Computed values

Compound	Space group	Method	Remark	Total energy relative to the CaF₂-type structure [meV per atom]
monoclinic HfO$_{2}$	#14	PBEsol	doubtful: it includes the strain energy of another functional's geometry	-70.57
anatase-type ZrO$_{2}$	-	rigid-ion Morse (force field)	-	30.47